Computed values

[rMS-RPBEl] Ca2GeS4 [Fddd], (001) surface, 11.3 Å film: calculated energy gap = 2.6 eV
[r2SCAN+D3(BJ)] orthorhombic As1 Hf1 Rh1 [Pnma], neutral boron in an interstitial position (B(i)), 24-atom supercell: DOS near EF (about ±0.4 eV) = 0.341 states/eV per atom
[r²SCAN] Sc4GeTe4 [C2/m], (110) surface, 11.3 Å film: mean distance to the closest neighbouring atom = 2.732 Å, slab thickness between the outermost nuclei = 11.44 Å, shortest interatomic contact = 2.521 Å
[GGA-PBEsol] NbCoAl [I4mm], Ti substituting for Nb, 1 in 9: energy of substitution = -0.3 eV
[HSE06] monoclinic Al1 Ga1 N4 Sc2 [C2/m], neutral nitrogen vacancy (V(N)) (next to 2 Al, 1 Ga and 3 Sc), 32-atom supercell: calculated largest Eg near the Fermi energy = 1.401 eV, calculated highest occupied to lowest unoccupied eigenvalue gap = 0.000 eV
[MACE-MPA-0 (machine-learned potential)] hexagonal Pt1 Sc6 Se2 [P-62m], (10-10) facet, 19.4-Å-thick slab: specific surface energy = 0.6 J/m2
[PET-OMAD-S+D3(BJ) (machine-learned potential)] trigonal Al2 Br3 P3 Si2 [P31m]: V/N = 24 Å3/atom
[r²SCAN] tetragonal Bi1 Ru1 Sc2 [P4/mmm], (110) facet, 9.2-Å-thick slab (remark: doubtful): DOS near EF (about ±0.2 eV) = 0.745 states/eV per atom
[GGA-PBEsol] tetragonal In2 Sb1 Ti5 [I4/mmm], neutral native antimony interstitial (Sb(i)), 32-atom supercell: DOS near EF (about ±0.4 eV) = 0.894 states/eV per atom
[GGA-PBEsol] La2ZnCrO6 [R-3], Ga substituting for Zn, 1 in 4: cell spin magnetic moment = 9 μ_B, largest atomic spin magnetic moment = 1.866 μ_B
[optB88-vdW] tetragonal Ag4 Ca1 P2 [P4_2/mnm], (001) facet, 4.1-Å-thick slab: IP = 4.5 eV
[r²SCAN] orthorhombic Cu1 Rb2 S4 V1 [Fddd], (010) facet, 6.6-Å-thick slab: electron affinity = 2.9 eV
[GGA-PBEsol] tetragonal Co2 Ga1 Y2 [P4/mbm]: bulk modulus B0 = 96 GPa
[r2SCAN+rVV10] orthorhombic Cr2 Ga1 S8 Ti2 [Imm2], neutral titanium vacancy (V(Ti)), 26-atom supercell (remark: doubtful: the average over energy may be far from the value at the Fermi level itself, and can even change the other way): DOS near EF (about ±0.4 eV) = 0.124 states/eV per atom, near-EF spin polarization = 62.14 %
[PET-OMat-S (machine-learned potential)] Sr2GeO4 [I4/mmm], neutral Sr vacancy, 35-atom cell, from the pure elements: formation energy E_f = 7.8 eV
[BEEF-vdW] Ti5Cu2Al3 [P-1], neutral Ti-on-Al antisite (next to 3 Al, 1 Cu and 8 Ti), 30-atom cell, from the pure elements (remark: doubtful: it includes the strain energy of another functional's geometry): formation energy E_f = 1.1 eV
[GGA-PBEsol] In2S3 [R-3c], Ni substituting for In, 1 in 12: cell spin magnetic moment = 1 μ_B, largest atomic spin magnetic moment = 0.572 μ_B
[GGA-PBEsol] orthorhombic Co8 Ni4 Ta1 Ti2 W1 [Fmm2]: net spin moment = 0.2 μ_B/atom
[GGA-PBEsol] Ga1 Pd1 Rh1 Zn1, slab cut parallel to the (110) plane, roughly 8 Å in thickness, outermost Ga sites occupied by Al: calculated energy gap = 0.0 eV
[r²SCAN] P1 S9 Te2 Zr6, two-dimensional crystal, middle pair (remark: doubtful: the reference from which the result counts may be unsound): pair interaction energy E_int (negative values indicate attraction) = -0.680 eV
[HSE06] triclinic In3 S4 Se2 Y3 [P1]: calculated energy gap = 1.2 eV
[optPBE-vdW] tetragonal Sc6 Se8 Zr1 [I4/mmm], neutral selenium vacancy (V(Se)) (5-fold site), 30 atoms per supercell, pure elements as reference (remark: doubtful): formation energy E_f = 3.7 eV
[rev-vdW-DF2] rhombohedral Al1 Ge2 O6 Ta1 [R3], two-dimensional crystal, 1 layer thick: cleavage energy Ecl = 0.2 J/m2
[HSE06] LaY5C3Se3 [Cm]: heat of formation = -1.3 eV per atom
[rVV10] monoclinic Ca1 F12 Sb2 [C2]: calculated smallest direct gap = 4.304 eV
[r2SCAN+D3(BJ)-ATM] tetragonal S2 Se3 Te1 Zn6 [P-4m2], neutral zinc vacancy (V(Zn)) (site 2 of 3), 24 atoms per supercell, pure elements as reference (remark: doubtful: the cell, or its vacuum, may be too small for this result): formation energy E_f = 2.4 eV
[SevenNet-0 (machine-learned potential)] tetragonal In6 Sc1 Y1 [P4/mmm], lead replacing indium (Pb(In)) (next to 8 In and 4 Y), 1 out of 24: energy of substitution = 0.2 eV
[LDA] rhombohedral Br6 Cu2 Te1 [R-3], neutral bromine vacancy (V(Br)), 36 atoms per supercell, pure elements as reference (remark: doubtful: it includes the strain energy of another functional's geometry): formation energy E_f = 1.8 eV
[PET-OMat-S+D3(BJ) (machine-learned potential)] orthorhombic Se5 Ti1 [Cmcm]: bulk modulus B0 = 33 GPa
[PET-MAD-S 1.6 (machine-learned potential)] tetragonal N4 Nb1 Zr4 [I4/m], neutral native zirconium interstitial (Zr(i)), 36 atoms per supercell, pure elements as reference: formation energy E_f = 8.2 eV
[HSE06] monoclinic Cu1 Mg1 Y1 [C2/m], silver replacing magnesium (Ag(Mg)), 1 out of 12: energy of substitution = -0.2 eV
[SCAN+rVV10] hexagonal Ga2 Hf6 Ru1 [P-62m], lead replacing gallium (Pb(Ga)), 1 out of 6 (remark: doubtful: it includes the strain energy of another functional's geometry): energy of substitution = 0.6 eV